Simulation summary

compound	symmetry	functional	remark	result
PdAlTe4	No. 12	PBEsol	-	Debye temperature from elastic constants 194.6 K
Mo6PtAg	Pm-3	LDA	-	density of states N(E) averaged over approximately EF ± 0.2 eV 0.878 states/eV per atom
IrRu	R-3m	SCAN	-	E_f 0.0 eV atom⁻¹
CdPb3Se3Te	No. 160	HISS	-	calculated band gap Eg 1.8 eV
BaTiNb2O8	No. 12	r2SCAN	doubtful	electron effective mass 1.41 m₀
SnSi2C3	No. 44	PBEsol	-	E_f 0.1 eV atom⁻¹
Ba3PtO4	No. 139	PBEsol	-	lowest optical phonon frequency at Γ (imaginary shown as negative) 12.17 1/cm; mean clamped-ion dielectric constant 5.668; static refractive index n(0) averaged over directions 2.381; birefringence (ne − no) -0.239
Cr2PtAu5	I4/mmm	PBEsol	-	single-crystal elastic constant C13 160.2 GPa; single-crystal elastic constant C33 206.2 GPa; single-crystal elastic constant C44 72.32 GPa; highest spin moment of any atom 3.715 Bohr magnetons; Hill-averaged Poisson ratio 0.383; longitudinal acoustic velocity (polycrystalline average) 3.749 km s⁻¹